| Compound | Case | Functional | Shortest Zn-Zn bond length at the adsorbate/surface interface [Å] | d_Zn–C of the adsorbed species [Å] | Adsorbate C–C bond length [Å] |
|---|---|---|---|---|---|
| Zn(C₂H₅)₂ adsorbed on Zn-precovered Rh(111) with 15.9 Zn atoms per nm² | 1.01 nm² cell | rev-vdW-DF2 | 2.71 | 2.01 | 1.53 |